PET-OMat-S (machine-learned potential) gives LaMoN3 in Ama2, orthorhombic (at the lattice parameters of YMoN3) (remark: without LO-TO splitting) a highest Γ-point phonon frequency of 927 cm⁻¹. SevenNet-0 (machine-learned potential) gives ordered CGe0.5Si3.5 in R3m, rhombohedral (remark: without LO-TO splitting) a highest Γ-point phonon frequency of 702 cm⁻¹. DFT-PBEsol gives BeCdZn2S4 in R3m, rhombohedral ((0001) biaxial strain, ε = +1.5%) (remark: without LO-TO splitting) a highest Γ-point phonon frequency of 595 cm⁻¹. DFT-PBEsol gives TiMo2Al in Ama2, orthorhombic (remark: without LO-TO splitting) a highest Γ-point phonon frequency of 346 cm⁻¹. PET-OMat-S (machine-learned potential) gives ordered Cd0.8Hg0.2S0.8Te0.2 in Imm2, orthorhombic ((001) biaxial strain, ε = -1%) (remark: without LO-TO splitting) a highest Γ-point phonon frequency of 264 cm⁻¹. PET-OMat-S (machine-learned potential) gives ScZn2GaAl in Imm2, orthorhombic (at the lattice parameters of LaZn2GaAl) (remark: without LO-TO splitting) a highest Γ-point phonon frequency of 234 cm⁻¹. DFT-r2SCAN predicts that PbZn3STe3 in R3m, rhombohedral (remark: without LO-TO splitting) has a highest Γ-point phonon frequency of 273 cm⁻¹. PET-MAD-S 1.6 (machine-learned potential) gives ZnSb2 in Pna2_1, orthorhombic (remark: without LO-TO splitting) a highest Γ-point phonon frequency of 204 cm⁻¹.